Computed values

PBE predicts that CuF3 [P6322] has a density of 4.46 g cm⁻³, an E_hull (compound itself excluded from the hull) of 28 meV atom⁻¹ and an atomisation energy per atom of 3.08 eV per atom.
r2SCAN predicts that hexagonal NaLiCO3 (lithium sodium carbonate) [P-6, #174] has a density of 2.33 g cm⁻³, an E_hull (compound itself excluded from the hull) of 10 meV atom⁻¹ and an atomisation energy per atom of 5.08 eV per atom.
r²SCAN+U gives monoclinic Tl5Ni2Cl9 (thallium nickel chloride) [C2/m, #12] a density of 5.57 g cm⁻³.
r2SCAN predicts that orthorhombic CsAuO (cesium gold oxide) [Cmcm, #63] has a density of 6.23 g cm⁻³ and an atomisation energy per atom of 3.23 eV per atom. In experiments on CsAuO (tetragonal, KAgO type, I-4), the density is 7.26 g/cm³ (directly measured density).